First-principles data

r2SCAN+rVV10 predicts that HfO2 (polar orthorhombic Pca2₁) doped with Sr on 6.25% of the cation sublattice and charge-balanced by vacancies on 3.12% of O sites ((111) film at +2% biaxial strain, one quasi-random Hf30Sr2O62 cell, single domain, axis 1 the long one and 3 along the polarization as counted from fluorite) (remark: not checked against measurements; the polar phase is strongly distorted) has an elastic constant C44 of 78 GPa, an elastic constant C55 of 58 GPa and an elastic constant C66 of 62 GPa.
r2SCAN+rVV10 gives 1-octanethiol adsorbed on bare (110) face of molybdenum (1.54 nm² cell) a change in the cell's dipole moment on adsorption (positive if its positive end points outward) of 0.83 e Å, a change in work function on adsorption of -0.99 eV, a zero-point correction to the adsorption energy of -0.04 eV and a harmonic entropy of adsorption (250 °C, 1 bar) of -224 J/(mol K).
CCSD(T)//ωB97X-D3(BJ) gives the gas-phase dissociative ionization e⁻ + Bi(OMe) → Bi + OCH3⁺ (rearranged) + 2 e⁻ (remark: not checked against measurements) a thermochemical threshold energy at 0 K of 9.28 eV.
HSE06 on r2SCAN geometries predicts that an O atom (bonded to 3 In and 1 Zn at 2.07 to 2.44 Å) in amorphous InGaZnO_x (In/Ga/Zn molar ratio 3/2/1) (defect-free, quenched sample 2) (remark: such values missed their lab check; a learned potential made the glass) has a quadrupole coupling C_Q of ¹⁷O of 3.11 MHz.
DFT-r2SCAN gives a Zn atom (bonded to 4 O; 2.97 Å from the defect) at an O vacancy (charge +2; the missing O was bonded to 4 Zn; nearest metals Zn at 1.7 Å, Zn at 2.1 Å, Zn at 2.9 Å, Zn at 2.9 Å and Zn at 3.0 Å) in non-crystalline In-Zn oxide of metal composition In:Zn = 1:5 (remark: not checked against measurements; a learned potential made the glass; without the cell's charged background, about 0.2 eV higher per unit of positive charge; with the core hole its sign may differ) an initial-state Zn 1s binding-energy shift (relative to its element's mean in the defect-free film) of -0.58 eV and an initial-state Zn 1s binding-energy shift (relative to the same atom without the defect) of -0.25 eV.
HSE06 + Boltzmann transport with a constant mean free path gives CaPtSi (space group #198) (r2SCAN structure) (remark: the same calculation in r2SCAN missed its lab check) an ordinary weak-field Hall coefficient at 295 K (negative if electron-like) of 9.12 ×10⁻¹⁰ m³/C.
DFT-HSE06 predicts that monoclinic (P21/c) HfO2 with Ni on 9.38% of the cation sites and compensating vacancies on 4.69% of the O sites (stress-free, one quasi-random Hf29Ni3O61 cell) (remark: not checked against measurements; an electronic state is unsure) has a mean optical permittivity of 4.17.
DFT-r2SCAN gives an In atom (bonded to 5 O; 3.76 Å from the defect) at an O vacancy holding two H (charge 0; as two H on metals; the missing O was bonded to 4 In; nearest metals In at 2.1 Å, In at 2.3 Å, In at 2.3 Å, In at 2.5 Å and Zn at 3.5 Å) in low-density a-InGaZnO4 model with ρ = 5.53 g·cm⁻³ (remark: such values missed their lab check, which had only other elements; a learned potential made the glass; the structure isn't a minimum in HSE06) a quadrupole coupling C_Q of ¹¹⁵In of 161 MHz and a field-gradient asymmetry η of 0.27.
r2SCAN+rVV10 predicts that α-PbO2-type TiO2 with 1 Ca for Ti and 2 F for O in 16 formula units (lowest arrangement found, stress-free, space group C2) (remark: not checked against measurements; the α-PbO2-type cell's phonons weren't tested) has a mean bond length of Ti of 1.938 Å, an effective coordination number of Ti of 5.4, a mean bond length of Ca of 2.190 Å and an effective coordination number of Ca of 5.8.
PW6B95-D3(BJ)//ωB97X-D3(BJ) predicts that the gas-phase reaction HfCl4 + Si(OH)(OSiH3)3 → Hf(OH)Cl3 + SiCl(OSiH3)3 (second reactant: a molecular model of a lone silanol; surface modeled: silica) (remark: not checked against measurements; the saddle lies below the separated products; another of the model's groups binds in the highest saddle, which may lie too low) has an activation enthalpy at 298 K (from separated reactants, singlet path) of -1.8 kJ/mol.
PBE0-D3(BJ)/SMD//B3LYP-D4 gives Si–O bond cleavage in Si(OSiH3)2F-OSiH3 (a cluster model of SiO2) by H2O2 in aqueous solution with the reagent's O–O bond left intact (3 further explicit waters, etchant at 1 mol/L, associative path) (remark: this method missed its lab check; the change with temperature is unreliable) a log10 of the Eyring rate per bond in s⁻¹ (80 °C, 1 mol/L of etchant) of -1.5.
r2SCAN+rVV10//rev-vdW-DF2 predicts that Mo(NH3)Cl5* → Mo(HCl)(NH2)Cl4* on the Mo/N-terminated β-Mo2N(001) surface (remark: this method puts whole depositions too far uphill; may include the slab's own magnetism) has a reaction energy (each species adsorbed separately) of 2.54 eV.